Calculated properties

BaRu<sub>2</sub>O<sub>6</sub> in P-31m, #162; HSE06; calculated electronic band gap: 2.20 eV